DFT results

CF3COOH/a-Al2O3 with 7.2 surface OH groups per nm², coverage 0.90 per nm², reacted: split into C2O2F3 (on Al) and H (on O), 1 O-H bond opened by rev-vdW-DF2//r2SCAN+rVV10 (remark: not checked against measurements; one small patch, and a learned potential made the glass; the surface is metastable, as it has a lower form; other products may be lower) → reactive adsorption energy relative to the gas-phase molecule (negative = exothermic) -1.55 eV
adsorbed HCl on clean anatase-TiO2(001), coverage 0.78 per nm², reacted: split into Cl (on Ti) and H (on O), 1 Cl-H bond opened by HSE06-D3//r2SCAN+rVV10 (remark: not checked against measurements; the real surface's reconstruction is left out; other products may be lower) → reactive adsorption energy relative to the gas-phase molecule (negative = exothermic) -2.47 eV
GaEt3 adsorbed on bare Ge(100), with buckled dimers (p(2×2)), coverage 0.78 per nm², reacted: split into GaC4H10 (on Ge) and C2H5 (on Ge), 1 Ga-C bond opened by HSE06-D3//r2SCAN+rVV10 (remark: the same calculation in r2SCAN+rVV10 missed its lab check; other products may be lower) → reactive adsorption energy relative to the gas-phase molecule (negative = exothermic) -2.56 eV
Si(100)-(2×1) with one H on each dimer atom and adsorbed Br2, coverage 0.85 per nm², reacted: split into 2 × Br (on Si), 1 Br-Br bond opened by r2SCAN+rVV10 (remark: not checked against measurements; other products may be lower) → reactive adsorption energy relative to the gas-phase molecule (negative = exothermic) -2.86 eV
GeH4 adsorbed on bare AlN(10-10), coverage 1.08 per nm², reacted: split into GeH3 (on N) and H (on Al), 1 Ge-H bond opened by ωB97M-V//r2SCAN+rVV10 (remark: not checked against measurements; other products may be lower) → reactive adsorption energy relative to the gas-phase molecule (negative = exothermic) -2.06 eV
BuPO3H2 adsorbed on dried amorphous SiO2, with strained, exposed Si and 1.4 free OH per nm², coverage 0.69 per nm², reacted: split into C4H10PO3 (on Si) and H (on O), 1 O-H bond opened by RPBE-D3//r2SCAN+rVV10 (remark: the same calculation in r2SCAN+rVV10 missed its lab check; one small patch, and a learned potential made the glass; the surface is metastable, as it has a lower form; other products may be lower) → reactive adsorption energy relative to the gas-phase molecule (negative = exothermic) -3.11 eV
H2 adsorbate on the clean (0001) surface of cobalt, coverage 1.19 per nm², reacted: split into 2 × H (on Co), 1 H-H bond opened by RPBE (remark: the same calculation in r2SCAN+rVV10 missed its lab check; other products may be lower) → reactive adsorption energy relative to the gas-phase molecule (negative = exothermic) -0.46 eV
atomic H adsorbed on TiN(111), with a full layer of O in the places of the next N, and H on one O in three, coverage 1.08 per nm², reacted: H2 (with H from the surface, unbound) by r2SCAN+rVV10 (remark: not checked against measurements; an idealized termination; other products may be lower) → reactive adsorption energy relative to the gas-phase molecule (negative = exothermic) -2.60 eV